PBEsol predicts that Pd4CuSn (space group C2/m) has a density of states within about 0.4 eV of the Fermi energy of 0.479 states/eV per atom. HSE06 predicts that the (100) surface of TlInSe (space group C2/m) (10.8 Å film) (remark: doubtful: it includes the strain energy of another functional's geometry) has a surface energy σ of 0.14 J/m2. HSE06 predicts that the (110) face of Rh3Co7 (space group #38) (7.8 Å thick film) has a density of states within about 0.2 eV of the Fermi energy of 0.272 states/eV per atom, a spin polarization P close to the Fermi level of -4.90 % and a largest on-site spin moment of 2.317 Bohr magnetons. PBEsol predicts that a (010) film of AgCo2NiF8 (about 10 Å thick (on the ordered crystal's own axes), with Br for the outermost F) has an average nearest-neighbor distance of 2.043 Å, a vertical distance between the top and bottom atoms of 10.73 Å and a d_NN between a substituted site and the rest of the film of 2.400 Å.